Computed values

DFT-r2SCAN run on SrPdGe (strontium palladium germanide) [P2_13] finished: absolute value of eQV_zz/h at the palladium nucleus = 131 MHz, position of the highest-frequency peak in the palladium NQR spectrum = 39.2 MHz, principal component of the electric field gradient at the germanium site = 6.81 ×10²¹ V/m², Ge-site field-gradient asymmetry parameter = 0.00, absolute value of eQV_zz/h at the germanium nucleus = 32.3 MHz, position of the highest-frequency peak in the germanium NQR spectrum = 5.38 MHz
DFT-r2SCAN run on CuAlCr4S8 [F-43m] finished: absolute value of eQV_zz/h at the aluminum nucleus = 0.340 MHz, position of the highest-frequency peak in the aluminum NQR spectrum = 0.102 MHz, principal component of the electric field gradient at the chromium site = -0.44 ×10²¹ V/m², Cr-site field-gradient asymmetry parameter = 0.42, absolute value of eQV_zz/h at the chromium nucleus = 1.59 MHz, position of the highest-frequency peak in the chromium NQR spectrum = 0.819 MHz
DFT-r2SCAN run on Ca-Mg-Pt-In compound Ca3Mg2Pt3In [Amm2] finished: absolute value of eQV_zz/h at the indium nucleus = 81.9 MHz, position of the highest-frequency peak in the indium NQR spectrum = 12.9 MHz
DFT-r2SCAN run on CsNa(SH)2 [I4/m] finished: absolute value of eQV_zz/h at the sodium nucleus = 1.69 MHz, position of the highest-frequency peak in the sodium NQR spectrum = 0.843 MHz, principal component of the electric field gradient at the hydrogen site = 2.20 ×10²¹ V/m², H-site field-gradient asymmetry parameter = 0.02, absolute value of eQV_zz/h at the hydrogen nucleus = 0.152 MHz, position of the highest-frequency peak in the hydrogen NQR spectrum = 0.115 MHz
DFT-r2SCAN run on Ti-Mo-Pd compound Ti3Mo2Pd [P4/mmm] finished: absolute value of eQV_zz/h at the palladium nucleus = 137 MHz, position of the highest-frequency peak in the palladium NQR spectrum = 41.2 MHz
r²SCAN+rVV10 run on RbKHgBr4 (rubidium potassium mercury bromide) [P2_1/m] finished: absolute value of eQV_zz/h at the potassium nucleus = 1.23 MHz, position of the highest-frequency peak in the potassium NQR spectrum = 0.674 MHz
DFT-r2SCAN run on Sr2MgIr3Sn4 [P-4m2] finished: absolute value of eQV_zz/h at the magnesium nucleus = 2.14 MHz, position of the highest-frequency peak in the magnesium NQR spectrum = 0.643 MHz
DFT-r2SCAN run on Mo2Zn2Al7 [C2/m] finished: absolute value of eQV_zz/h at the zinc nucleus = 26.0 MHz, position of the highest-frequency peak in the zinc NQR spectrum = 7.78 MHz
DFT-r2SCAN run on La-Ru-Pd-Al compound LaRuPd2Al4 [R-3m] finished: absolute value of eQV_zz/h at the ruthenium nucleus = 4.90 MHz, position of the highest-frequency peak in the ruthenium NQR spectrum = 1.47 MHz, principal component of the electric field gradient at the palladium site = -1.86 ×10²¹ V/m², Pd-site field-gradient asymmetry parameter = 0.00, absolute value of eQV_zz/h at the palladium nucleus = 29.7 MHz, position of the highest-frequency peak in the palladium NQR spectrum = 8.92 MHz
DFT-r2SCAN run on MgGaGe (magnesium gallium germanide) [R-3m] finished: absolute value of eQV_zz/h at the gallium nucleus = 10.3 MHz, position of the highest-frequency peak in the gallium NQR spectrum = 5.13 MHz, principal component of the electric field gradient at the germanium site = -8.02 ×10²¹ V/m², Ge-site field-gradient asymmetry parameter = 0.00, absolute value of eQV_zz/h at the germanium nucleus = 38.0 MHz, position of the highest-frequency peak in the germanium NQR spectrum = 6.33 MHz
DFT-r2SCAN run on Ti-Co-Zn compound Ti4CoZn [P4/mmm] finished: absolute value of eQV_zz/h at the zinc nucleus = 5.62 MHz, position of the highest-frequency peak in the zinc NQR spectrum = 1.68 MHz
DFT-r2SCAN run on K2CaHgF6 (potassium calcium mercury fluoride) [P2_1/c] finished: absolute value of eQV_zz/h at the calcium nucleus = 0.395 MHz, position of the highest-frequency peak in the calcium NQR spectrum = 0.080 MHz